Calculated properties

| formula | case | theory | remark | electric quadrupole coupling constant C_Q of the O-17 nucleus [MHz] | EFG tensor asymmetry |
|---|---|---|---|---|---|
| amorphous InGaZnO4 of low density (5.24 g/cm³) | O atom (bonded to 2 In and 1 Zn; 2.67 Å from the defect) at an O vacancy (charge 0; the missing O was bonded to 3 In and 1 Zn; nearest metals In at 1.5 Å, In at 2.0 Å, Zn at 2.8 Å, In at 2.8 Å and In at 3.3 Å) | r²SCAN | such values missed their lab check; a learned potential made the glass | 5.19 | 0.56 |